Computed values

Task: estimate the r²SCAN-D4//ωB97X-D3(BJ) result for the gas-phase dissociative ionization e⁻ + Rh(EtCp) → Rh⁺ + EtCp + 2 e⁻ (remark: not checked against measurements; an atom's spin-orbit lowering may be too small).
Answer: thermochemical threshold energy at 0 K 10.75 eV

Q: What does PBE0-D3(BJ)//ωB97X-D3(BJ) give for the gas-phase ion-pair formation e⁻ + GeCl2(NHMe2) → GeCl(NHMe2)⁺ + Cl⁻ + e⁻ (remark: not checked against measurements)?
A: The thermochemical threshold energy at 0 K is 6.71 eV.

Q: What does PBE0-D3(BJ)//ωB97X-D3(BJ) give for the gas-phase dissociative electron attachment e⁻ + MoCpMe(CO)3 → MoMe(CO)3 + Cp⁻ (remark: not checked against measurements)?
A: The thermochemical threshold energy at 0 K is 2.29 eV.

Q: What does CCSD(T)//ωB97X-D3(BJ) give for the gas-phase ion-pair dissociation e⁻ + MoO₂Br₂ → MoOBr₂⁺ + O⁻ + e⁻ (remark: not checked against measurements; some of this molecule's thresholds have a large triples correction)?
A: The thermochemical threshold energy at 0 K is 13.70 eV.

Task: estimate the CCSD(T)//ωB97X-D3(BJ) result for SiHCl⁺ formation from gas-phase SiHFCl (e⁻ + SiHFCl → SiHCl⁺ + F + 2e⁻) (remark: not checked against measurements).
Answer: thermochemical threshold energy at 0 K 14.27 eV

Q: What does CCSD(T)//ωB97X-D3(BJ) give for the dissociative attachment of a free electron to TeBr₂ (gas phase, products TeBr⁻ and Br) (remark: not checked against measurements)?
A: The thermochemical threshold energy at 0 K is -0.36 eV.

Q: What does B2GP-PLYP-D3(BJ)//ωB97X-D3(BJ) give for the gas-phase dissociative electron attachment e⁻ + SeH(NEtMe) → Se(NEtMe)⁻ + H (remark: not checked against measurements)?
A: The thermochemical threshold energy at 0 K is 1.21 eV.

Task: estimate the r²SCAN-D4//ωB97X-D3(BJ) result for the gas-phase dissociative ionization e⁻ + BH2(CO) → BH(CO) + H⁺ + 2 e⁻ (remark: not checked against measurements).
Answer: thermochemical threshold energy at 0 K 17.30 eV

Task: estimate the B2GP-PLYP-D3(BJ)//ωB97X-D3(BJ) result for the dissociative attachment of a free electron to SbH₂Cl (gas phase, products SbH₂⁻ and Cl) (remark: not checked against measurements).
Answer: thermochemical threshold energy at 0 K 1.92 eV

Task: estimate the r²SCAN-D4//ωB97X-D3(BJ) result for the gas-phase dissociative electron attachment e⁻ + Hf(NH2)(NMe2) → Hf(NH2) + NMe2⁻ (remark: not checked against measurements).
Answer: thermochemical threshold energy at 0 K 3.27 eV

Q: What does B2GP-PLYP-D3(BJ)//ωB97X-D3(BJ) give for the gas-phase DEA process e⁻ + Sn(NH₂) → Sn + NH₂⁻ (remark: not checked against measurements; an atom's spin-orbit lowering may be too small)?
A: The thermochemical threshold energy at 0 K is 2.38 eV.

Task: estimate the r²SCAN-D4//ωB97X-D3(BJ) result for the IrFCl₂ + Cl⁺ + 2e⁻ channel in the electron ionization of gas-phase IrFCl₃ (remark: not checked against measurements).
Answer: thermochemical threshold energy at 0 K 15.87 eV

Task: estimate the ωB97M-V//ωB97X-D3(BJ) result for the gas-phase dissociative ionization e⁻ + Se(NMe2) → Se⁺ + NMe2 + 2 e⁻ (remark: not checked against measurements).
Answer: thermochemical threshold energy at 0 K 12.16 eV

Q: What does ωB97M-V//ωB97X-D3(BJ) give for the gas-phase dissociative ionization e⁻ + AlEt2Cl → AlEt2⁺ + Cl + 2 e⁻ (remark: not checked against measurements)?
A: The thermochemical threshold energy at 0 K is 11.27 eV.

Task: estimate the CCSD(T)//ωB97X-D3(BJ) result for the gas-phase dissociative electron attachment e⁻ + RuH2F → RuHF + H⁻ (remark: not checked against measurements; a species has a lower, rearranged form; a ground state's spin is unsure).
Answer: thermochemical threshold energy at 0 K 1.57 eV

Task: estimate the PBE0-D3(BJ)//ωB97X-D3(BJ) result for the gas-phase DEA reaction RhFCl + e⁻ → RhF + Cl⁻ (remark: not checked against measurements).
Answer: thermochemical threshold energy at 0 K 0.10 eV

Task: estimate the ωB97M-V//ωB97X-D3(BJ) result for the gas-phase DEA reaction LuBr₂ + e⁻ → LuBr + Br⁻ (remark: not checked against measurements).
Answer: thermochemical threshold energy at 0 K 0.41 eV

Task: estimate the r²SCAN-D4//ωB97X-D3(BJ) result for the gas-phase dissociative ionization e⁻ + SiCpH3 → SiCpH2 + H⁺ + 2 e⁻ (remark: not checked against measurements).
Answer: thermochemical threshold energy at 0 K 17.28 eV

Task: estimate the PBE0-D3(BJ)//ωB97X-D3(BJ) result for the gas-phase DEA reaction WH₂F₂ + e⁻ → WH₂F + F⁻ (remark: not checked against measurements; a ground state's spin is unsure).
Answer: thermochemical threshold energy at 0 K 2.46 eV

Q: What does B2GP-PLYP-D3(BJ)//ωB97X-D3(BJ) give for the gas-phase dissociative ionization e⁻ + Zn(OH)(hfac) → Zn(hfac)⁺ + OH + 2 e⁻ (hfac: hexafluoroacetylacetonato) (remark: not checked against measurements)?
A: The thermochemical threshold energy at 0 K is 11.94 eV.

Q: What does r²SCAN-D4//ωB97X-D3(BJ) give for the gas-phase dissociative electron attachment e⁻ + GeCl3(OiPr) → GeCl3⁻ + OiPr (remark: not checked against measurements)?
A: The thermochemical threshold energy at 0 K is -0.26 eV.

Q: What does B2GP-PLYP-D3(BJ)//ωB97X-D3(BJ) give for the gas-phase dissociative ionization e⁻ + Mo(iPrCp) → Mo⁺ + iPrCp + 2 e⁻ (remark: not checked against measurements)?
A: The thermochemical threshold energy at 0 K is 9.41 eV.

Task: estimate the PBE0-D3(BJ)//ωB97X-D3(BJ) result for the gas-phase dissociative ionization e⁻ + ZnCl(iPr-amd) → ZnCl⁺ + iPr-amd + 2 e⁻ (iPr-amd: N,N'-diisopropylacetamidinato) (remark: not checked against measurements).
Answer: thermochemical threshold energy at 0 K 12.65 eV

Task: estimate the ωB97M-V//ωB97X-D3(BJ) result for the gas-phase dissociative ionization e⁻ + BMe(NMe2) → B(NMe2)⁺ + CH3 + 2 e⁻ (remark: not checked against measurements).
Answer: thermochemical threshold energy at 0 K 11.24 eV

Q: What does CCSD(T)//ωB97X-D3(BJ) give for the gas-phase ion-pair dissociation e⁻ + AsS₂ → AsS⁺ + S⁻ + e⁻ (remark: not checked against measurements)?
A: The thermochemical threshold energy at 0 K is 8.31 eV.

Q: What does B2GP-PLYP-D3(BJ)//ωB97X-D3(BJ) give for the gas-phase dissociative ionization e⁻ + SnCl3(NHtBu) → SnCl3⁺ + NHtBu + 2 e⁻ (remark: not checked against measurements)?
A: The thermochemical threshold energy at 0 K is 11.60 eV.

Q: What does ωB97M-V//ωB97X-D3(BJ) give for the gas-phase dissociative electron attachment e⁻ + SiH3CH2SiH2Me → SiH3CH2SiH2 + CH3⁻ (parent molecule: 1,3-disilabutane) (remark: not checked against measurements)?
A: The thermochemical threshold energy at 0 K is 3.80 eV.

Task: estimate the B2GP-PLYP-D3(BJ)//ωB97X-D3(BJ) result for the gas-phase dissociative ionization e⁻ + SnMe3(NHtBu) → SnMe2(NHtBu)⁺ + CH3 + 2 e⁻ (remark: not checked against measurements).
Answer: thermochemical threshold energy at 0 K 8.68 eV

Q: What does B2GP-PLYP-D3(BJ)//ωB97X-D3(BJ) give for the gas-phase dissociative electron attachment e⁻ + CH2FBr → CH2Br + F⁻ (remark: not checked against measurements)?
A: The thermochemical threshold energy at 0 K is 1.24 eV.

Q: What does B2GP-PLYP-D3(BJ)//ωB97X-D3(BJ) give for the gas-phase dissociative electron attachment e⁻ + Si(OEt) → Si + OEt⁻ (remark: not checked against measurements)?
A: The thermochemical threshold energy at 0 K is 2.94 eV.

Q: What does B2GP-PLYP-D3(BJ)//ωB97X-D3(BJ) give for the electron-induced dipolar dissociation of gaseous As(OH)₂ into As(OH)⁺ and OH⁻ (remark: not checked against measurements)?
A: The thermochemical threshold energy at 0 K is 10.13 eV.

Q: What does r²SCAN-D4//ωB97X-D3(BJ) give for W(OH)⁺ formation from gas-phase WCl(OH) (e⁻ + WCl(OH) → W(OH)⁺ + Cl + 2e⁻) (remark: not checked against measurements; a ground state's spin is unsure)?
A: The thermochemical threshold energy at 0 K is 11.89 eV.